Computed values

When tetragonal Sc<sub>2</sub>NiGa (space group P4/mmm) is calculated with PET-OMat-S (machine-learned potential), the elastic stiffness coefficient c<sub>44</sub> is 57.69 GPa, the ν<sub>VRH</sub> is 0.281, the aggregate compressional wave velocity V<sub>P</sub> is 5.459 km s⁻¹, the aggregate shear-wave velocity V<sub>S</sub> is 3.015 km s⁻¹ and the Θ<sub>D</sub> (elastic) is 385.7 K.
We ran DFT (r2SCAN) on BaNiO2 (barium nickel oxide) (space group No. 63) and found that its formation energy per atom is -2.1 eV per atom.
When orthorhombic NbVO<sub>5</sub> (space group Pmn2<sub>1</sub>) is calculated with r2SCAN+rVV10, the electron effective mass is 1.53 m₀.
We ran hybrid DFT (HSE06) on monoclinic LaLuW<sub>2</sub>O<sub>8</sub> (space group C2) (remark: doubtful: it includes the strain energy of another functional's geometry) and found that its formation energy per atom is -2.7 eV per atom.
When a (100)-oriented surface of tetragonal Rb<sub>2</sub>HgGeSe<sub>4</sub> (space group I-4) (3.9-Å-thick slab) is calculated with DFT (LDA) (remark: doubtful: it includes the strain energy of another functional's geometry), the γ<sub>surf</sub> is 0.3 J/m2.
We ran DFT (r2SCAN) on a neutral Y-on-La antisite (Y<sub>La</sub>) in orthorhombic LaY<sub>3</sub>As<sub>4</sub> (space group Cmmm) (periodic cell with 32 atoms) and found that its mean outward displacement of first-shell atoms from the defect site is -0.067 Å and its maximum host-atom displacement Δr<sub>max</sub> is 0.070 Å.
We ran DFT-PBEsol on trigonal Pd<sub>2</sub>Ag<sub>7</sub> (space group P-31m) and found that its elastic stiffness coefficient c<sub>44</sub> is 33.82 GPa, its ν<sub>VRH</sub> is 0.366, its aggregate compressional wave velocity V<sub>P</sub> is 4.129 km s⁻¹, its aggregate shear-wave velocity V<sub>S</sub> is 1.899 km s⁻¹ and its Θ<sub>D</sub> (elastic) is 252.3 K.
We ran DFT (r2SCAN) on Y2SbTe (space group R-3m) and found that its unit-cell parameter a is 4.377 Å and its lattice constant c is 21.48 Å.